compound; space group; system; method; remark; energy relative to its best terrace site [eV]
cubic AlRu; #221; atomic Cl_ads on the (110) face, Cl at the terrace centre of unreconstructed vicinal (5 4 -1) (terraces 10.9 Å, step line [1-11]), one Cl every 10.3 Å of step, coordination 2 Ru + 1 Al, all of the terrace; RPBE on rescaled PBEsol geometries; not checked against measurements; 0.06